Computed values

According to r²SCAN+rVV10, rhombohedral AsGe2Se2 (space group R-3m) has an E_f of -0.1 eV atom⁻¹. According to r2SCAN meta-GGA, pyrochlore Nd2O7Zr2 has a density of 6.30 g cm⁻³ and a signed distance to the hull of all other phases (positive above) of -27 meV atom⁻¹. In experiments on Nd2O7Zr2 (Fd-3m), the density is 6.27 g/cm³. At the r2SCAN meta-GGA level, tetragonal MgPdRuSb (space group P4/nmm) shows a calculated band-gap energy of 0.0 eV. According to r²SCAN+rVV10, monoclinic CuF4NO (space group C2/m) has a site magnetic moment (max.) of 1.13 μ_B, a Js of 0.00 T and an energetic preference for ferromagnetism over the lowest-lying alternative ordering of -187 meV per magnetic atom.